DFT results

SiH4/Si(100)-(2×1) with NH2 and H on opposite ends of each dimer and every NH2 on the same side of the row (non-dissociative adsorption, θ = 0.85 nm⁻²) was studied in HSE06-D3//r2SCAN+rVV10 (remark: not checked against measurements), where its adsorbate binding energy E_b (more negative = stronger binding) equals -0.27 eV. Within HSE06, interstitial O in non-crystalline Ga-Zn oxide of metal ratio Ga:Zn = 1:2 (site whose relaxed geometry at charge 0 is a peroxide anion, cation neighbors Zn at 1.92 and 2.08 Å for one O, Ga at 1.88 Å and Zn at 2.03 Å for its partner) (remark: a learned potential made the glass; not checked against measurements, and a related check on crystals missed; one site in one model; includes a lasting rearrangement of the glass) is found to have an E(0/-2) - E_VBM of 1.19 eV. An O atom (bonded to 2 In and 1 Ga; 3.70 Å from the defect) at interstitial H (charge +1; as a hydroxyl; nearest metals Ga at 2.4 Å, In at 2.7 Å, In at 2.8 Å, Ga at 2.9 Å and Zn at 3.0 Å) in amorphous In-Ga-Zn oxide (In:Ga:Zn = 2:1:1) was studied in HSE06 on r2SCAN geometries (remark: such values missed their lab check; a learned potential made the glass), where its ¹⁷O quadrupolar coupling constant C_Q equals 5.40 MHz. The reaction Hf* + 4 F* + 4 Hhfac(g) → Hf(hfac)4(g) + 4 HF(g) at the added Hf atom (originally bonded to 6 F) on HfF4(100) surface with one added formula unit of HfF4 (1.52 nm² supercell) was studied in HSE06-D3(BJ)//r2SCAN+rVV10 (remark: r2SCAN+rVV10 missed its lab check on which materials etch), where its overall reaction energy, normalised to the number of atoms removed equals 1.16 eV. AlH(CH3)2Cl(ads) → AlH(CH3)Cl(ads) + CH3(ads) on mixed-terminated (Al/Rh) RhAl(110) was studied in r2SCAN+rVV10//rev-vdW-DF2 (remark: the same calculation in rev-vdW-DF2 missed its lab check; a bond is so stretched that an adsorbate may be little more than its pieces; only an estimate, as no saddle converged; the top lies below the separated reactants or products), where its activation energy from the adsorbed reactant equals -0.04 eV. TiCl4 adsorbed on hydroxylated monoclinic ZrO2(-111), with 2.3 terminal OH, 2.3 bridging OH and 2.3 H2O per nm² (coverage 0.75 per nm², intact) was studied in RPBE-D3//r2SCAN+rVV10 (remark: not checked against measurements; partly dissociated, with a bond stretched by over 18%; a bond of the surface opens), where its adsorbate binding energy E_b (more negative = stronger binding) equals -1.71 eV. The (V_N + F_O) complex in sinoite (Si2N2O) (charge +1, spin 1/2, about C1 symmetry, nucleus: F with 1 Si at 1.66 Å, part of the defect, 3.23 Å from the atom with the most spin) was studied in HSE06 (remark: this charge is never the stable one; in a test radical the isotropic part was over 25% off the all-electron value), where its ¹⁹F principal hyperfine coupling constant (smallest in magnitude) equals 103 MHz, its ¹⁹F hyperfine A-tensor eigenvalue with the second-largest absolute value equals 103 MHz, its largest-magnitude principal value of the ¹⁹F hyperfine tensor equals 153 MHz and its core-electron contribution A_1c to the ¹⁹F Fermi contact term equals -7.74 MHz. acetylacetone (enol) adsorbed on bare α-quartz SiO2(0001), closed by siloxane bridges (non-dissociative adsorption, θ = 0.70 nm⁻²) was studied in r2SCAN+rVV10, where its Bader charge on the adsorbate (net, positive for electron loss) equals 0.01 e and its adsorption-induced vacuum level shift equals -0.17 eV. An N atom (in C9H17N2Zr; bonded to 2 C and Zr, and to Mo of the surface) of reacted ZrCp(NMe2)3 (split into C9H17N2Zr (on Mo and O) and C2H6N (on Mo)) on Mo(110), with half a layer of O in threefold hollows (2×1) (coverage 0.89 per nm²) was studied in PBEsol ΔSCF on r2SCAN+rVV10 geometries (remark: its lab check passed, but had no case like this; other products may be lower), where its binding energy of the N 1s photoemission line (zero at the Fermi level, calibrated using one measured line) equals 398.39 eV. K3Au5In (Imma) (crystal structure from r2SCAN, cell edges a, c, b in order of increasing length) was studied in LAK, where its Fermi velocity averaged over the Fermi surface equals 5.62 ×10⁵ m/s. Within LDA, rutile TiO2 with 5 Ge for Ti in 8 formula units (one quasi-random cell, stress-free, space group Immm, the ideal rutile cell's axes a ≤ b) (remark: the same calculation in PBEsol on the r2SCAN+rVV10 structure missed its lab check) is found to have an optical dielectric constant along the a axis of 5.31, a high-frequency dielectric constant along b of 5.31 and a cc component of the high-frequency dielectric tensor ε_∞ of 6.07. Within transition-state theory on rev-vdW-DF2//r2SCAN+rVV10, the reaction aniline → C6H6N* + H* (by C-H scission) on bare ruthenium(0001) (10 Pa gas pressure, 1.01 nm² cell) (remark: this method missed its lab check on sticking probabilities; assumes that the H is carried off) is found to have a log10 of the net rate per site in s⁻¹ at 150 °C, ignoring competing reactions of 3.8, a log10 of the net rate per site in s⁻¹ at 250 °C, ignoring competing reactions of 4.4, a log10 of the net rate per site in s⁻¹ at 350 °C, ignoring competing reactions of 4.3 and a log10 of the net rate per site in s⁻¹ at 450 °C, ignoring competing reactions of 4.3. WF6 adsorbed on a full inhibitor layer of acetic acid (bound by AcOH + NH2* → C2H3O2* + NH3; 4.3 per nm²) on amorphous Si3N4 with 4.3 NH2 and 4.3 NH per nm² (1.16 nm² cell, gas at 10 Pa) was studied in transition-state theory on optB88-vdW//r2SCAN+rVV10 (remark: not checked against measurements; one patch of a glass that a learned potential made; the slab has a lower form; with estimated vibrations), where its log10(equilibrium coverage) of the molecularly adsorbed species at 400 °C, as a fraction of sites and with reactions neglected equals -8.3. Within r2SCAN, an La atom dissolved interstitially in amorphous Al2O3 (q = +3, mean over supercells) (remark: a learned potential made the glass) is found to have a Bader charge of La at the migration saddle point of 2.12 e, a transition-state total magnetic moment for migration of 0 Bohr magnetons, a La nearest-neighbor distance at the top of the migration barrier of 2.20 angstrom and a glass strain energy at the top of the migration barrier of 8.33 eV. the aqueous cleavage of the Si-N bond of Si(NH2)2F-NHSiH3 (a cluster model of silicon nitride) by water (helped by F⁻) (3 further explicit waters, etchant at 1 mol/L, associative path) was studied in LC-ωPBE-D3(BJ)/SMD//B3LYP-D4 (remark: this method missed its lab check; probably overstates the barrier, as another protonated group would leave first; ωB97M-V's Si-N barriers are far below those from measured etch rates), where its Gibbs free energy barrier at 25 °C (largest rise from the reactants or any preceding minimum) equals 65.6 kJ mol⁻¹ and its log10 of the per-bond transition state theory rate in s⁻¹ at 25 °C in 1 M etchant equals 1.3. Within PBEsol on rescaled r2SCAN geometries (VASP), Ge substituting for P at an intrinsic stacking fault (ISF) on (111) in AlP (F-43m) (charge state -1, relative to its bulk site on the lower-energy side of the polar fault) (remark: not checked against measurements; uncertain by about 0.005 eV from the potential step across the fault) is found to have a site energy E_site in hexagonal (ABA) stacking at a distance of 0.4 Å from the central plane of the fault in the anion-face direction of 0.008 eV, an E_site at d = 2.8 Å from the fault center (cation-face side, hexagonal layer) of 0.046 eV and a site energy E_site in cubic (ABC) stacking at a distance of 3.6 Å from the central plane of the fault in the anion-face direction of -0.009 eV. Within r2SCAN, wurtzite AlN with a Sc cation site fraction of 41.7% and every dopant column along c fully occupied (stress: 0, cell: Al28Sc20N48, polarization switching: homogeneous, path: via layered hexagonal) is found to have a P_s = ΔP/2 along the c axis of 101.9 μC cm⁻². the reaction CH3CHCH2* → CH2CHCH2* + H* on Al/Ni-terminated NiAl(110) was studied in optB88-vdW//rev-vdW-DF2 (remark: not checked against measurements), where its energy change of the surface reaction, each species adsorbed on its own equals 0.21 eV. Within HSE06, hcp Mg (P63/mmc) (remark: not checked against measurements) is found to have a ρ₀λ product along a (constant mean free path approximation) of 10.7 ×10⁻¹⁶ Ω m², a c-axis ρ₀λ figure of merit in the constant-mean-free-path approximation of 9.32 ×10⁻¹⁶ Ω m² and a product of bulk resistivity and electron mean free path, averaged over current directions, with constant mean free path of 10.2 ×10⁻¹⁶ Ω m². Within PBEsol + Boltzmann transport with a constant relaxation time, δ-TiN (DFT-r2SCAN optimised crystal structure) (remark: the same calculation in r2SCAN missed its lab check on Hall coefficients for a constant mean free path) is found to have an ordinary low-field Hall coefficient R_H at 295 K (negative for electrons) of -0.941 ×10⁻¹⁰ m³/C. An O atom (bonded to 2 In and 1 Ga; 3.61 Å from the defect) at interstitial H (charge -1; as H on metal; nearest metals Zn at 1.7 Å, In at 1.8 Å, Zn at 2.9 Å, Ga at 3.2 Å and In at 3.4 Å) in a-InGaZnO4 (cooling rate 270 K/ps) was studied in r2SCAN (remark: not checked against measurements; a learned potential made the glass; usually not the lowest form at this charge; includes a lasting rearrangement of the glass; without the cell's charged background, about 0.2 eV higher per unit of positive charge; with the core hole its sign may differ), where its initial-state chemical shift of the O 1s binding energy from its mean in the defect-free film equals 0.17 eV and its initial-state oxygen 1s core-electron binding energy minus that of the same atom without the defect equals 0.03 eV. CCHCHCC(ads) → CHCC(ads) + CHC(ads) on mixed-terminated (Al/Co) CoAl(110) was studied in harmonic transition-state theory on rev-vdW-DF2 (remark: this method missed its lab check on barriers), where its log10(k_f/s⁻¹) at 200 °C equals -4.4, its log10(k_f/s⁻¹) at 300 °C equals -1.4, its log10(k_f/s⁻¹) at 400 °C equals 0.7 and its log10 of the reverse rate constant in s⁻¹ at 300 °C, per site at unit coverages equals 7.3. adsorbed SiCl3OCH(CH2N(CH3)2)(CH3) on the Si-terminated NiSi2(111) surface was studied in rev-vdW-DF2 (remark: this method missed its lab check on binding energies), where its harmonic free energy of adsorption at 10 Pa and 200 °C equals 0.37 eV, its harmonic free energy of adsorption at 10 Pa and 300 °C equals 0.67 eV and its harmonic free energy of adsorption at 10 Pa and 400 °C equals 0.96 eV. Within PBE0-D3(BJ) on r2SCAN+rVV10 geometries, the reaction Zr-O + H2O → Zr-OH + H-O of one molecule with one Zr-O bond in amorphous ZrSiO4 (at one 2.12 Å bond picked as typical, with the attacked Zr bonded to 7 O, and the leaving O to 3 Zr at angles of 109° and 132° to the bond) (remark: the same calculation in r2SCAN+rVV10 missed its lab check on reaction energies; a learned potential made the glass; other bonds change too; the search is unsure in glasses with a metal; the attacked bond doesn't fully break; includes a lasting rearrangement of the glass) is found to have a product-state energy with the free molecule plus empty glass as the zero of energy (negative = more stable) of 0.19 eV. Within r2SCAN, In_Ge in zinc-blende Ge0.5Si0.5 is found to have a no. of unpaired e⁻ (charge 0) of 1, a no. of unpaired e⁻ (charge -1) of 0.0 and a local magnetic moment on the In atom in charge state 0, within its PAW sphere of 0.06 Bohr magnetons. The reaction FC6H4NH2 → FC6H4NH2* (which only swaps a proton with the surface) on amorphous HfO2 with 6.7 OH per nm² (1.19 nm² cell) was studied in r2SCAN+rVV10 (remark: this method missed its lab check on barriers; a lower path may exist; one patch of a glass that a learned potential made; the saddle may be that of another motion; the step only swaps a proton, and leaves the molecule whole), where its barrier height measured from the adsorbed state equals 1.17 eV and its E_TS − E(separated reactants) equals -0.25 eV. P_In in bixbyite In2O3 (+2 charge state, on the C2 indium site) was studied in PBEsol, where its interatomic separation r(P-O) for the 2 O atoms closest to P equals 1.57 angstrom, its spring constant along the P–O axis for each of the 2 nearest O atoms equals 24.5 eV/Å², its phosphorus–oxygen separation for the 3rd to 4th closest neighbouring oxygen atoms equals 1.60 angstrom, its P–O stretching force constant for the 3rd to 4th nearest O atoms equals 19.1 eV/Å², its 5th to 6th shortest P–O interatomic distance equals 2.82 angstrom and its radial spring constant between phosphorus and the 5th to 6th closest oxygen atoms equals -1.8 eV/Å². Within r2SCAN-D4//ωB97X-D3(BJ), gaseous AlMe(OSiMe3) (name: methyl(trimethylsiloxo)aluminium) (remark: not checked against measurements) is found to have a vertical ionization potential of 7.23 eV, an IP_ad (cation rearranges during geometry optimization) of 6.20 eV, a vertical electron affinity (VEA) of 0.67 eV, an adiabatic electron affinity (EA_a) of 0.97 eV and a VDE (anion) of 1.33 eV. An O atom (bonded to 4 In; 1.65 Å from the defect) at an O vacancy (charge +2; the missing O was bonded to 4 In; nearest metals In at 2.0 Å, In at 2.1 Å, In at 2.3 Å, In at 2.6 Å and In at 3.4 Å) in amorphous In-Zn-O with In:Zn = 2:1 was studied in r2SCAN (remark: such values missed their lab check; a learned potential made the glass), where its ¹⁷O quadrupolar coupling constant C_Q equals 2.44 MHz and its EFG tensor asymmetry equals 0.63. the aqueous cleavage of the Si-O bond of Si(OH)F2-OSiH3 (a cluster model of SiO2) by NH3 (3 further explicit waters, etchant at 1 mol/L, associative path) was studied in ωB97M-V/SMD//B3LYP-D4 (remark: this method missed its lab check), where its effective activation Gibbs energy at 25 °C (maximum rise above the lowest preceding minimum, reactants and off-path minima included) equals 78.0 kJ mol⁻¹, its log10 of the per-bond transition state theory rate in s⁻¹ at 25 °C in 1 M etchant equals -0.9 and its log_10 of the per-bond second-order Eyring rate constant (M⁻¹ s⁻¹) at 25 °C in the dilute limit equals 2.9. An O atom (bonded to 3 In and 1 Ga; 2.76 Å from the defect) at interstitial H (charge +1; as a hydroxyl; nearest metals Ga at 2.4 Å, Zn at 2.7 Å, In at 2.7 Å, Ga at 2.8 Å and In at 3.0 Å) in amorphous In-Ga-Zn-O (In:Ga:Zn = 1:2:1) was studied in HSE06 on r2SCAN geometries (remark: such values missed their lab check; a learned potential made the glass; the sign means little, as η is near 1), where its ¹⁷O quadrupolar coupling constant C_Q equals -3.29 MHz. H3PO4-promoted hydrolytic cleavage of the Si–N bond of Si(OSiH3)2(NH2)-NHSiH3 (a cluster representing silicon oxynitride) in water (explicit solvation by 3 further H2O, 1 mol dm⁻³ etchant, by an associative mechanism) was studied in ωB97M-V/SMD//B3LYP-D4 (remark: this method missed its lab check), where its free energy of the pre-reaction complex with respect to the isolated reactants at 25 °C equals 9.2 kJ mol⁻¹, its free energy of the Si–O bond-forming transition state TS1 relative to the isolated reactants at 25 °C equals 18.0 kJ mol⁻¹, its Gibbs free energy of the first intermediate (adduct) relative to the separated reactants at 25 °C equals -23.4 kJ mol⁻¹, its ΔG of TS2 vs. separated reactants (H transfer, 25 °C) equals 20.5 kJ mol⁻¹, its ΔG(IM2) relative to isolated reactants (adduct, T = 25 °C) equals -16.4 kJ mol⁻¹ and its Gibbs free energy of TS3 (Si-O bond formation) relative to the separated reactants at 25 °C equals 8.4 kJ mol⁻¹.